Task: estimate the DFT-r2SCAN result for trigonal CaTi$_2$N$_3$ (space group P-3m1).
Answer: density 4.58 g cm⁻³, decomposition energy (negative if stable) 14 meV atom⁻¹, cohesive energy per atom 6.03 eV/atom and total DOS at the Fermi energy 0.28 per eV per atom

Q: What does DFT-r2SCAN give for the (10-10) surface of Sc3Ni2 (space group R-3) (no spin)?
A: The E$_{surf}$ is 1.38 J m-2.

Q: What does r2SCAN+rVV10 give for hexagonal BaPtSb (space group P-6m2)?
A: The shear modulus is 25 GPa and the E-modulus is 68 GPa.

Q: What does DFT-r2SCAN give for Y2TiN3 (space group P-3m1)?
A: The A({0001})/A$_{total}$ from the Wulff construction is 0.0 %.

Task: estimate the the study of a defect (r2SCAN, against HSE06's band edges) result for interstitial Fe in Al2SnO5 (space group Cmcm).
Answer: defect formation energy for a midgap Fermi level, minimized over the allowed atomic chemical potentials 0.38 eV and interstitial E$_f$ at E$_F$ = E$_g$/2 (elemental chemical potential) 0.30 eV

Q: What does r2SCAN+rVV10 give for tetragonal CsPb$_2$I$_5$ (space group I4/mcm)?
A: The total magnetic moment per atom is 0.00 μB/atom.

Task: estimate the the study of doping limits (r2SCAN+rVV10, against HSE06's band edges) result for Ge3As2Se6 (space group R-3m).
Answer: p-type pinning energy relative to the VBM -0.07 eV

Task: estimate the B3LYP result for triclinic Zn$_{15}$BeGa$_8$O$_{16}$N$_8$ (space group P1).
Answer: volume 11.9 A^3/atom

Task: estimate the the study of a defect (r2SCAN, against HSE06's band edges) result for a Si interstitial defect ($\mathrm{Si_{i}}$) in orthorhombic Cd$_2$GeAs$_4$ (space group Pnma).
Answer: defect formation energy for a midgap Fermi level, minimized over the allowed atomic chemical potentials 3.05 eV and interstitial E$_f$ at E$_F$ = E$_g$/2 (elemental chemical potential) 2.68 eV

Task: estimate the DFT-r2SCAN result for the orthorhombic ScMg$_3$Au$_2$ (102) surface (space group Pmc2$_1$).
Answer: E$_{surf}$ 0.98 J m-2

Task: estimate the DFT-r2SCAN result for the orthorhombic Ba$_4$CaCrSi$_8$B$_4$O$_{28}$ (010) surface (space group Fmm2) (remark: perhaps lowered by a distortion).
Answer: E$_{surf}$ 1.19 J m-2

Task: estimate the DFT-r2SCAN result for tetragonal Th$_2$SbN$_2$ (space group I4/mmm).
Answer: total magnetic moment per atom 0.00 μB/atom